PBE0-D3(BJ) predicts that the gas-phase reaction SbH2(NiPr2) → SbH2 + NiPr2 (remark: not checked against measurements) has a bond dissociation energy at 298 K (as an enthalpy) of 186.4 kJ/mol and a ΔS(298 K, 1 bar) for the reaction of 177 J/(mol K).